ωB97M-V/SMD//B3LYP-D4 gives the breaking of the Si-N bond by OH⁻(aq) in SiN_x modeled as the cluster Si(NH₂)₂F-NHSiH₃ (1 further explicit water, etchant at 1 mol/L, associative path) (remark: this method missed its lab check; the change with temperature is unreliable; with so few waters the separated reactants lie too high, so the etchant seems too reactive; ωB97M-V's Si-N barriers are far below those from measured etch rates) a Gibbs energy barrier at 80 °C (largest rise from the reactants or any minimum reached first) of 46.7 kJ/mol and a log10 of the Eyring rate per bond in s⁻¹ (80 °C, 1 mol/L of etchant) of 6.0.

ωB97M-V/SMD//B3LYP-D4 gives the wet-etch step in which HBr in water breaks the Ge-O bond of Ge(OH)₃-OSiH₃ (cluster model of the oxide formed on SiGe) (associative reaction path, 1 M etchant as a preformed complex, 3 added explicit waters) (remark: this method missed its lab check; the change with temperature is unreliable) a Gibbs energy barrier at 80 °C (largest rise from the reactants or any minimum reached first) of 53.6 kJ/mol and a log10 of the Eyring rate per bond in s⁻¹ (80 °C, 1 mol/L of preassociated etchant) of 4.9.